{"compound": "ZnBa4O", "space_group": "P4/nmm", "method": "r2SCAN", "density [g/cm³]": 4.59, "energy above competing phases [meV/atom]": 73, "cohesive energy [eV/atom]": 3.01, "states at Fermi level [per eV per atom]": 0.76}